DFT results

the reaction Ta(N(CH3)2)(NH3)* → Ta(N(CH3)2)(NH2)* + H* on N-terminated ε-TaN(10-11) by RPBE//rev-vdW-DF2 -> activation barrier relative to the adsorbed reactant 1.01 eV
dissociation of adsorbed SiF3I into SiF3* and I* on Si-terminated C54 TiSi2(111) by rev-vdW-DF2 (remark: this method missed its lab check) -> activation barrier relative to the adsorbed reactant 0.24 eV, apparent activation barrier, referenced to the gas-phase reactant -0.08 eV